| crystal | symmetry | case | theory | remark | isotropic HFCC of magnesium-25 [MHz] | anisotropic ²⁵Mg hyperfine coupling constant b (A∥ = a + 2b) [MHz] |
|---|---|---|---|---|---|---|
| B1 MgO | - | Sc_Mg defect, charge 0, spin 1/2, about D4h symmetry, nucleus: Mg with 6 O at 2.10 to 2.11 Å, 2.98 Å from the atom with the most spin, mean of 4 alike | PBEsol on HSE06 geometries | not a gapped ground state in this method; the isotropic part lacks core polarization | -4.37 | -0.13 |
| BN | F-43m | Mg on B's site next to Mg on B's site, charge 0, spin 1, about C2v symmetry, nucleus: Mg with 4 N at 1.81 to 1.86 Å, part of the defect, 1.86 Å from the atom with the most spin, mean of 2 alike | PBEsol on HSE06 geometries | probably depends on the cell's size; a mean over unlike nuclei or directions; the isotropic part lacks core polarization | 2.60 | -0.50 |